Calculated properties

With BEEF-vdW, we obtain for CoMo<sub>2</sub> [I4/mcm] (-0.75% strain applied along the [110] axis) a density of states within about 0.2 eV of the Fermi level of 1.129 states/eV per atom.
Calculations on SnMn<sub>8</sub> [I4/mmm] (-1% strain applied along the [001] axis) with DFT (r2SCAN) yield a density of states within about 0.2 eV of the Fermi level of 0.999 states/eV per atom, an energy relative to the unstrained cell of 0.682 meV/atom and a uniaxial stress, positive in tension of -1.754 GPa.